Simulation summary

Within B2GP-PLYP-D3(BJ)//ωB97X-D3(BJ), the electron-induced fragmentation of gas-phase PS into S⁺, a neutral phosphorus atom and 2 outgoing electrons (remark: not checked against measurements) is found to have a thermochemical threshold at 0 K of 14.65 eV.
the gas-phase dissociative electron attachment e⁻ + dmap → CH2NMe2⁻ + MeCHO (parent molecule: 1-dimethylamino-2-propoxyl radical) was studied in r²SCAN-D4//ωB97X-D3(BJ) (remark: not checked against measurements), where its thermochemical threshold at 0 K equals 0.59 eV.
the electron-induced fragmentation of gas-phase LaS into S⁺, a neutral lanthanum atom and 2 outgoing electrons was studied in r²SCAN-D4//ωB97X-D3(BJ) (remark: not checked against measurements; includes a large, rough spin-orbit shift; an atom's spin-orbit lowering may be too small), where its thermochemical threshold at 0 K equals 16.08 eV.
the gas-phase dissociative electron attachment e⁻ + V(OMe)4 → V(OMe)3⁻ + OCH3 was studied in r²SCAN-D4//ωB97X-D3(BJ) (remark: not checked against measurements), where its thermochemical threshold at 0 K equals 3.12 eV.
Within ωB97M-V//ωB97X-D3(BJ), the gas-phase dissociative electron attachment e⁻ + In(NH2) → In⁻ + NH2 (remark: not checked against measurements; an atom's spin-orbit lowering may be too small) is found to have a thermochemical threshold at 0 K of 2.80 eV.
Within r²SCAN-D4//ωB97X-D3(BJ), the gas-phase dissociative electron attachment e⁻ + MnCp(NH2) → MnCp + NH2⁻ (remark: not checked against measurements) is found to have a thermochemical threshold at 0 K of 2.55 eV.
the gas-phase dissociative ionization e⁻ + SiHEt → SiEt + H⁺ + 2 e⁻ was studied in B2GP-PLYP-D3(BJ)//ωB97X-D3(BJ) (remark: not checked against measurements), where its thermochemical threshold at 0 K equals 16.66 eV.
Within B2GP-PLYP-D3(BJ)//ωB97X-D3(BJ), the gas-phase ion-pair formation e⁻ + IrCp2 → IrCp⁺ + Cp⁻ + e⁻ (remark: not checked against measurements) is found to have a thermochemical threshold at 0 K of 9.40 eV.
Within B2GP-PLYP-D3(BJ)//ωB97X-D3(BJ), the gas-phase dissociative electron attachment e⁻ + SnHMe → SnMe⁻ + H (remark: not checked against measurements) is found to have a thermochemical threshold at 0 K of 1.66 eV.
Within r²SCAN-D4//ωB97X-D3(BJ), the gas-phase ion-pair formation e⁻ + ReO3Me → ReO3⁻ + CH3⁺ + e⁻ (remark: not checked against measurements) is found to have a thermochemical threshold at 0 K of 10.31 eV.
the gas-phase dissociative ionization e⁻ + SiHMeCl2 → SiMeCl2 + H⁺ + 2 e⁻ was studied in r²SCAN-D4//ωB97X-D3(BJ) (remark: not checked against measurements), where its thermochemical threshold at 0 K equals 17.32 eV.
Within B2GP-PLYP-D3(BJ)//ωB97X-D3(BJ), the gas-phase dissociative electron attachment e⁻ + AsH2Et → AsHEt⁻ + H (remark: not checked against measurements) is found to have a thermochemical threshold at 0 K of 2.09 eV.
Within ωB97M-V//ωB97X-D3(BJ), the gas-phase electron-impact dissociative ionization Mo(allyl) + e⁻ → Mo⁺ + allyl + 2e⁻ (remark: not checked against measurements) is found to have a thermochemical threshold at 0 K of 8.68 eV.
Within ωB97M-V//ωB97X-D3(BJ), the gas-phase dissociative ionization e⁻ + MgMe(OH) → Mg(OH) + CH3⁺ + 2 e⁻ (remark: not checked against measurements) is found to have a thermochemical threshold at 0 K of 12.58 eV.
Within B2GP-PLYP-D3(BJ)//ωB97X-D3(BJ), the gas-phase reaction e + SiHF2I → SiHFI + F⁺ + 2e (remark: not checked against measurements) is found to have a thermochemical threshold at 0 K of 23.97 eV.
Within CCSD(T)//ωB97X-D3(BJ), SiH3⁻ formation from BH2(SiH3) by gas-phase DEA with loss of neutral BH2 (remark: not checked against measurements) is found to have a thermochemical threshold at 0 K of 2.27 eV.
Within PBE0-D3(BJ)//ωB97X-D3(BJ), the gas-phase ion-pair formation e⁻ + GeEtCl3 → GeEtCl2⁺ + Cl⁻ + e⁻ (remark: not checked against measurements) is found to have a thermochemical threshold at 0 K of 7.97 eV.
the gas-phase dissociative ionization e⁻ + MeNH2 → CH3 + NH2⁺ + 2 e⁻ (parent molecule: methylamine) was studied in B2GP-PLYP-D3(BJ)//ωB97X-D3(BJ) (remark: this method's mean absolute error is over its lab check's limit), where its thermochemical threshold at 0 K equals 14.54 eV.
the gas-phase dissociative electron attachment e⁻ + TaMeCl2 → TaCl2 + CH3⁻ was studied in r²SCAN-D4//ωB97X-D3(BJ) (remark: not checked against measurements; a ground state's spin is unsure), where its thermochemical threshold at 0 K equals 3.06 eV.
the gas-phase electron-impact dissociative ionization e + MoCl2(NH2) → MoCl2⁺ + NH2 + 2e was studied in r²SCAN-D4//ωB97X-D3(BJ) (remark: not checked against measurements), where its thermochemical threshold at 0 K equals 12.10 eV.
the gas-phase ion-pair formation e⁻ + WHCl4 → WCl4⁺ + H⁻ + e⁻ was studied in ωB97M-V//ωB97X-D3(BJ) (remark: not checked against measurements), where its thermochemical threshold at 0 K equals 9.32 eV.
the gas-phase dissociative electron attachment e⁻ + HfF3Cl → HfF3 + Cl⁻ was studied in r²SCAN-D4//ωB97X-D3(BJ) (remark: not checked against measurements), where its thermochemical threshold at 0 K equals 1.74 eV.
the gas-phase dissociative ionization e⁻ + Rh(hfac)(C2H4) → Rh(hfac)⁺ + C2H4 + 2 e⁻ (hfac: hexafluoroacetylacetonato) was studied in PBE0-D3(BJ)//ωB97X-D3(BJ) (remark: not checked against measurements), where its thermochemical threshold at 0 K equals 9.86 eV.
the gas-phase dissociative ionization e⁻ + Mo(iPr)F5 → MoF5⁺ + iPr + 2 e⁻ was studied in B2GP-PLYP-D3(BJ)//ωB97X-D3(BJ) (remark: not checked against measurements), where its thermochemical threshold at 0 K equals 11.11 eV.